Computed values

compound, symmetry, case, theory, remark, result
As1 Ca6 P1 Sb2, "P21/c, monoclinic", electron trapped by its own lattice distortion, r²SCAN+rVV10, no self-trapped carrier was found, trapping energy 0.00 eV
half-Heusler NbRuSb, "F-43m, cubic", hole self-trapping, DFT-r2SCAN, no self-trapped carrier was found, trapping energy 0.00 eV
SrGa2Ge2O8, P21/c, self-trapped electron, DFT-r2SCAN, no self-trapped carrier was found, trapping energy 0.00 eV
MgZnO2, R-3m, self-trapped electron, DFT-r2SCAN, no self-trapped carrier was found, trapping energy 0.00 eV
PbFCl-type neodymium oxide chloride, -, hole self-trapping, DFT-r2SCAN, -, trapping energy 0.55 eV; trap level above the valence band edge 1.41 eV; distortion energy E_dist 0.86 eV
Ag2 P3, "C2/m, monoclinic", hole self-trapping, DFT-r2SCAN, no self-trapped carrier was found, trapping energy 0.00 eV
stillwellite-type barium borophosphate, -, hole self-trapping, DFT-r2SCAN, -, trapping energy 0.75 eV; trap level above the valence band edge 2.08 eV; distortion energy E_dist 1.33 eV
As1 Bi2 Ca6 P1, "P21/c, monoclinic", electron trapped by its own lattice distortion, r²SCAN+rVV10, no self-trapped carrier was found, trapping energy 0.00 eV
CrVO4-type indium orthophosphate, "Cmcm, orthorhombic", electron trapped by its own lattice distortion, DFT-r2SCAN, no self-trapped carrier was found, trapping energy 0.00 eV
Ba1 Hf1 O8 P2, "P-3m1, trigonal", electron trapped by its own lattice distortion, DFT-r2SCAN, "The perfect crystal gains by a distortion that a defect or a carrier set off in another calculation, so it is probably unstable at 0 K, and these numbers are for the undistorted form", trapping energy 0.39 eV; level position below the CBM 1.69 eV; distortion energy E_dist 1.30 eV; activation energy for hopping 0.10 eV
ZnGa2SiAs4, I-42m, self-trapped hole, DFT-r2SCAN, no self-trapped carrier was found, trapping energy 0.00 eV
Sr3SnAs4, Pnma, self-trapped hole, r²SCAN+rVV10, no self-trapped carrier was found, trapping energy 0.00 eV
In2 Se1 Te2, "Cc, monoclinic", hole self-trapping, r²SCAN+rVV10, no self-trapped carrier was found, trapping energy 0.00 eV
CdI2-type stannic selenide, -, hole self-trapping, r²SCAN+rVV10, no self-trapped carrier was found, trapping energy 0.00 eV
barium disilicate, "Pnma, orthorhombic", electron trapped by its own lattice distortion, DFT-r2SCAN, -, trapping energy 0.06 eV; level position below the CBM 3.04 eV; distortion energy E_dist 2.98 eV
C7H7LiO4, "P21/c, monoclinic", hole self-trapping, r²SCAN+rVV10, -, trapping energy 0.54 eV; trap level above the valence band edge 1.22 eV; distortion energy E_dist 0.68 eV; activation energy for hopping 0.26 eV